orthorhombic MgSiN2 (Pna21) by optB88-vdW (remark: doubtful: it includes the strain energy of another functional's geometry) => enthalpy of formation -1.49 eV atom⁻¹
InGa2Sb3 (#119) by r2SCAN meta-GGA => enthalpy of formation -0.22 eV atom⁻¹
Be6ZnCdO8 (#44) by PBE+D3 (remark: doubtful: it includes the strain energy of another functional's geometry) => enthalpy of formation -2.20 eV atom⁻¹
Mo3WS4Te4, freestanding sheet by DFT (PBEsol) (remark: doubtful: it includes the strain energy of another functional's geometry) => enthalpy of formation -0.49 eV atom⁻¹
defect chalcopyrite CdGa2Se4 by DFT-LDA => enthalpy of formation -0.59 eV atom⁻¹
γ-TaNO by DFT (PBE) (remark: doubtful: it includes the strain energy of another functional's geometry) => enthalpy of formation -2.04 eV atom⁻¹
Ni2GaSb (#31) by DFT (PBEsol) => enthalpy of formation -0.30 eV atom⁻¹
KFe2S3 (Cmcm) by DFT (PBEsol) (remark: doubtful) => enthalpy of formation -0.76 eV atom⁻¹